Compound & Space group & System & Method & Volume [Å3/atom] \\
\hline
monoclinic CdMgSe2 & P2_1/m, No. 11 & - & PET-MAD-S 1.6 (machine-learned potential) & 24.7 \\
zinc-blende SiGe & F-43m & +2.4% uniaxial strain along [001] & PBEsol & 21.7 \\
orthorhombic Al2GaN4Sc & Pmm2, No. 25 & +4.5% equibiaxial strain in (001) & r²SCAN & 11.9 \\
tetragonal IrRhTaZn & I-4m2, No. 119 & - & LAK & 15.2 \\
rhombohedral CdSSn4Te4 & R3m, No. 160 & - & LDA & 28.1 \\
tetragonal In2Pd3 & I4/mmm, No. 139 & - & PBEsol & 16.6 \\
orthorhombic CdPb2S3 & Immm, No. 71 & +3% equibiaxial strain in (001) & PET-MAD-S 1.6 (machine-learned potential) & 25.4 \\
monoclinic Al3AsGaN3 & Pm, No. 6 & +0.8% strain applied along the [100] axis & r2SCAN+D4 & 13.1 \\